Computed values

Formula & Space group & Functional & Mean atomic volume [Å^3/atom] \\
\hline
Zn$_4$MgO$_5$ & I4/mmm & MACE-MPA-0+D3(BJ) (machine-learned potential) & 9.9 \\